DFT results

Within HSE12, P replacing N (site 1 of 3) in Al5BN3As3 [P3m1, no. 156] (1/12 substitution) is found to have a density of electronic states g(E) within roughly 0.4 eV on either side of the Fermi level of 0.053 states/eV per atom.
SrIrZnGa [R3m, no. 160] was studied in GAM, where its density of electronic states g(E) within roughly 0.4 eV on either side of the Fermi level equals 0.521 states/eV per atom.